First-principles data

SiF4 adsorbed on fluorinated bixbyite Y2O3(111), with 3.1 bridging F per nm², coverage 0.52 per nm², intact; r2SCAN+rVV10; shortest adsorbate–surface F–Y distance: 2.35 angstrom; shortest adsorbate–surface Si–O distance: 1.65 angstrom; largest change in d(Si–F) from the free to the adsorbed molecule: 0.144 angstrom